According to r2SCAN meta-GGA, tetragonal NaGdTiO4 (space group P4/nmm, #129) has an effective mass of conduction electrons within the a–b plane of 0.61 m0.